Compound; Space group; Functional; Result
Sn3IrMg; C2/m; r²SCAN; "electric field gradient V_zz at Mg 2.72 ×10²¹ V/m²; magnesium electric field gradient (EFG) asymmetry parameter 0.73; size of the Mg NMR quadrupolar coupling C_Q 13.1 MHz; highest-frequency Mg NQR line 3.61 MHz"
AlZn2AgO4; I-42m; r²SCAN; "electric field gradient V_zz at Ag 6.49 ×10²¹ V/m²; silver electric field gradient (EFG) asymmetry parameter 0.00; electric field gradient V_zz at Zn 4.29 ×10²¹ V/m²; zinc electric field gradient (EFG) asymmetry parameter 0.00; size of the Zn NMR quadrupolar coupling C_Q 12.6 MHz; highest-frequency Zn NQR line 3.79 MHz"
Ir2BaGeP; I4mm; r²SCAN; "electric field gradient V_zz at Ba -9.75 ×10²¹ V/m²; barium electric field gradient (EFG) asymmetry parameter 0.00; size of the Ba NMR quadrupolar coupling C_Q 55.6 MHz; highest-frequency Ba NQR line 27.8 MHz; electric field gradient V_zz at Ge -4.09 ×10²¹ V/m²; germanium electric field gradient (EFG) asymmetry parameter 0.00"
CuRhBaSb2; P4/nmm; r²SCAN; "electric field gradient V_zz at Ba -1.96 ×10²¹ V/m²; barium electric field gradient (EFG) asymmetry parameter 0.00; size of the Ba NMR quadrupolar coupling C_Q 11.2 MHz; highest-frequency Ba NQR line 5.60 MHz; electric field gradient V_zz at Rh 0.44 ×10²¹ V/m²; rhodium electric field gradient (EFG) asymmetry parameter 0.00"
IrBa4Se; C2/m; r2SCAN+rVV10; "electric field gradient V_zz at Se -2.32 ×10²¹ V/m²; selenium electric field gradient (EFG) asymmetry parameter 0.58"
NiYSiN; P4/nmm; r²SCAN; "electric field gradient V_zz at Y -5.49 ×10²¹ V/m²; yttrium electric field gradient (EFG) asymmetry parameter 0.00; electric field gradient V_zz at Ni -2.57 ×10²¹ V/m²; nickel electric field gradient (EFG) asymmetry parameter 0.00; size of the Ni NMR quadrupolar coupling C_Q 10.0 MHz; highest-frequency Ni NQR line 5.02 MHz"
GaCoLi2F8; Cmmm; r2SCAN+U; "electric field gradient V_zz at Li 0.031 ×10²¹ V/m²; lithium electric field gradient (EFG) asymmetry parameter 0.15; size of the Li NMR quadrupolar coupling C_Q 0.030 MHz; highest-frequency Li NQR line 0.015 MHz; electric field gradient V_zz at Co 13.3 ×10²¹ V/m²; cobalt electric field gradient (EFG) asymmetry parameter 0.17"
Sc4C2BiAs; P-6m2; r²SCAN; "electric field gradient V_zz at C 0.37 ×10²¹ V/m²; carbon electric field gradient (EFG) asymmetry parameter 0.00; electric field gradient V_zz at Bi -82.9 ×10²¹ V/m²; bismuth electric field gradient (EFG) asymmetry parameter 0.00; size of the Bi NMR quadrupolar coupling C_Q 846 MHz; highest-frequency Bi NQR line 141 MHz"
YFe4P12; Im-3; r²SCAN; "electric field gradient V_zz at Y 0.00 ×10²¹ V/m²; electric field gradient V_zz at Fe 3.73 ×10²¹ V/m²; iron electric field gradient (EFG) asymmetry parameter 0.00; electric field gradient V_zz at P -5.46 ×10²¹ V/m²; phosphorus electric field gradient (EFG) asymmetry parameter 0.67"
AgTlKCl6; C2; r2SCAN+rVV10; "electric field gradient V_zz at Ag -9.00 ×10²¹ V/m²; silver electric field gradient (EFG) asymmetry parameter 0.05"
GaZn2BaSi; I4mm; r²SCAN; "electric field gradient V_zz at Si 1.30 ×10²¹ V/m²; silicon electric field gradient (EFG) asymmetry parameter 0.00"
C2H12Cl6N6Sn; C2/c; r2SCAN+rVV10; "electric field gradient V_zz at Sn 0.42 ×10²¹ V/m²; tin electric field gradient (EFG) asymmetry parameter 0.64; electric field gradient V_zz at C 2.67 ×10²¹ V/m²; carbon electric field gradient (EFG) asymmetry parameter 0.04"
AlGa4In3Sr2; P-4m2; r²SCAN; "electric field gradient V_zz at Sr 1.59 ×10²¹ V/m²; strontium electric field gradient (EFG) asymmetry parameter 0.21; size of the Sr NMR quadrupolar coupling C_Q 11.7 MHz; highest-frequency Sr NQR line 1.95 MHz; electric field gradient V_zz at Al -1.79 ×10²¹ V/m²; aluminum electric field gradient (EFG) asymmetry parameter 0.00"
TaAm2CrO6; C2/m; r2SCAN+U; "electric field gradient V_zz at Cr -0.14 ×10²¹ V/m²; chromium electric field gradient (EFG) asymmetry parameter 0.32; size of the Cr NMR quadrupolar coupling C_Q 0.516 MHz; highest-frequency Cr NQR line 0.262 MHz; electric field gradient V_zz at Ta 2.91 ×10²¹ V/m²; tantalum electric field gradient (EFG) asymmetry parameter 0.76"
C15H21BrO2; P2_1; r2SCAN+rVV10; "electric field gradient V_zz at Br 73.0 ×10²¹ V/m²; bromine electric field gradient (EFG) asymmetry parameter 0.08; size of the Br NMR quadrupolar coupling C_Q 545 MHz; highest-frequency Br NQR line 273 MHz"
BiLa2AsO6; Cmc2_1; r²SCAN; "electric field gradient V_zz at La 19.6 ×10²¹ V/m²; lanthanum electric field gradient (EFG) asymmetry parameter 0.96; size of the La NMR quadrupolar coupling C_Q 97.5 MHz; highest-frequency La NQR line 18.8 MHz; electric field gradient V_zz at Bi -25.2 ×10²¹ V/m²; bismuth electric field gradient (EFG) asymmetry parameter 0.79"
KNO; C2/m; r²SCAN; "electric field gradient V_zz at K -1.08 ×10²¹ V/m²; potassium electric field gradient (EFG) asymmetry parameter 0.99; size of the K NMR quadrupolar coupling C_Q 1.58 MHz; highest-frequency K NQR line 0.907 MHz; electric field gradient V_zz at N -8.31 ×10²¹ V/m²; nitrogen electric field gradient (EFG) asymmetry parameter 0.52"
TiTl2I5Br; I4mm; r2SCAN+rVV10; "electric field gradient V_zz at Br 12.5 ×10²¹ V/m²; bromine electric field gradient (EFG) asymmetry parameter 0.00; size of the Br NMR quadrupolar coupling C_Q 93.3 MHz; highest-frequency Br NQR line 46.6 MHz"
YIG (Fe5Y3O12); -; r2SCAN+U; "electric field gradient V_zz at Y 4.03 ×10²¹ V/m²; yttrium electric field gradient (EFG) asymmetry parameter 0.57; electric field gradient V_zz at O 3.03 ×10²¹ V/m²; oxygen electric field gradient (EFG) asymmetry parameter 0.72; size of the O NMR quadrupolar coupling C_Q 1.88 MHz; highest-frequency O NQR line 0.520 MHz"
Ga5CuCa6; Cmmm; r²SCAN; "electric field gradient V_zz at Cu -0.86 ×10²¹ V/m²; copper electric field gradient (EFG) asymmetry parameter 0.05; size of the Cu NMR quadrupolar coupling C_Q 4.60 MHz; highest-frequency Cu NQR line 2.30 MHz"
AlCo2LaC; Cmcm; r²SCAN; "electric field gradient V_zz at La -10.3 ×10²¹ V/m²; lanthanum electric field gradient (EFG) asymmetry parameter 0.07; size of the La NMR quadrupolar coupling C_Q 51.4 MHz; highest-frequency La NQR line 11.0 MHz; electric field gradient V_zz at Co -3.05 ×10²¹ V/m²; cobalt electric field gradient (EFG) asymmetry parameter 0.82"
Y3MgZn4; R-3m; r²SCAN; "electric field gradient V_zz at Mg 0.79 ×10²¹ V/m²; magnesium electric field gradient (EFG) asymmetry parameter 0.00; size of the Mg NMR quadrupolar coupling C_Q 3.79 MHz; highest-frequency Mg NQR line 1.14 MHz"
PuScLi2Te4; P2/m; r2SCAN+rVV10; "electric field gradient V_zz at Sc -0.45 ×10²¹ V/m²; scandium electric field gradient (EFG) asymmetry parameter 0.03; size of the Sc NMR quadrupolar coupling C_Q 2.38 MHz; highest-frequency Sc NQR line 0.510 MHz"
CdI2-type VI2; -; r2SCAN+U+rVV10; "electric field gradient V_zz at V 0.22 ×10²¹ V/m²; vanadium electric field gradient (EFG) asymmetry parameter 0.69; size of the V NMR quadrupolar coupling C_Q 0.277 MHz; highest-frequency V NQR line 0.056 MHz; electric field gradient V_zz at I -6.54 ×10²¹ V/m²; iodine electric field gradient (EFG) asymmetry parameter 0.04"